Compound & System & Theory & Remark & Result \\
\hline
gaseous ScH2⁺ & singlet, cation of: scandium dihydride & ωB97X-D3(BJ) & a ground state's spin is unsure & Sc-H distance (center to ligand) 1.722 Å; H-Sc-H angle 110 degrees \\
gaseous ScH(NHMe)2⁻ & doublet, anion of: hydridobis(methylamido)scandium & ωB97X-D3(BJ) & - & Sc-H distance (center to ligand) 1.915 Å; Sc-N distance (center to ligand) 2.033 Å; smallest H-Sc-N angle 108 degrees; largest H-Sc-N angle 116 degrees; N-Sc-N angle 108 degrees \\
exchange reaction ScCl$_{3}$(g) + AlH(CH$_{3}$)$_{2}$(g) → ScHCl$_{2}$(g) + Al(CH$_{3}$)$_{2}$Cl(g) & - & ωB97X-D3(BJ) & - & Sc-H distance (new bond in the first product) 1.79 Å; Sc-H Mayer bond order (new bond in the first product) 0.96; Hirshfeld charge on the Sc in the first product 0.71 e; Al-Cl distance (new bond in the second product) 2.11 Å; Al-Cl Mayer bond order (new bond in the second product) 1.14; Hirshfeld charge on the Al in the second product 0.58 e \\
exchange reaction ScBr$_{3}$(g) + BH$_{3}$(g) → ScHBr$_{2}$(g) + BH$_{2}$Br(g) & - & ωB97X-D3(BJ) & - & Sc-H distance (new bond in the first product) 1.78 Å; Sc-H Mayer bond order (new bond in the first product) 0.97; Hirshfeld charge on the Sc in the first product 0.65 e; B-Br distance (new bond in the second product) 1.89 Å; B-Br Mayer bond order (new bond in the second product) 1.34; Hirshfeld charge on the B in the second product 0.15 e \\
exchange reaction ScCl$_{3}$(g) + SiH(CH$_{3}$)$_{3}$(g) → ScHCl$_{2}$(g) + SiCl(CH$_{3}$)$_{3}$(g) & - & ωB97X-D3(BJ) & - & Sc-H distance (new bond in the first product) 1.79 Å; Sc-H Mayer bond order (new bond in the first product) 0.96; Hirshfeld charge on the Sc in the first product 0.71 e; Si-Cl distance (new bond in the second product) 2.08 Å; Si-Cl Mayer bond order (new bond in the second product) 1.09; Hirshfeld charge on the Si in the second product 0.39 e \\